Calculated properties

LDA run on HfZrS₄, sheet, biaxially strained in plane by -1% finished: average nearest-neighbour interatomic distance = 2.513 angstrom, vertical distance between the top and bottom atoms = 2.927 angstrom, minimum distance from Hf to its nearest neighbors = 2.506 angstrom, longest Hf–neighbour distance in the first coordination sphere = 2.512 angstrom
PBEsol run on Sc₂Ni₂SnTe (space group R3m) (remark: doubtful: the gap is so narrow that the bands may be inverted) finished: conduction-band effective mass = 0.74 m0
PBE run on MoTe₄Br, sheet, uniaxial ΔL/L0 = +2% along the in-plane direction orthogonal to a shortest lattice vector finished: ionization potential = 4.94 eV
rSCAN run on Zn₂GeS₃ (space group P3m1) (remark: doubtful: it includes the strain energy of another functional's geometry) finished: formation energy from the elements = -0.62 eV atom⁻¹
rev-vdW-DF2 run on Pb₂Si₃C₃Sn₂ (space group P3m1) finished: volume = 18.8 Å³/atom
PBEsol run on MgCoGeO₄ (space group Imma), (010) in-plane biaxial strain of +1% finished: longest O–neighbour distance in the first coordination sphere = 2.099 angstrom, lattice strain perpendicular to the (010) planes = -0.882 %
PBE run on NaCrN₂ (space group I4̄2d), +1.6% (001) biaxial strain, out-of-plane dimension fixed finished: net magnetization = 0.24 μB per atom
PBEsol run on Pb4SSe3 (space group I4/mmm), +0.75% uniaxial strain along [001] finished: strain-induced change in total energy = 0.614 meV per atom, uniaxial tensile stress (negative in compression) = 0.973 GPa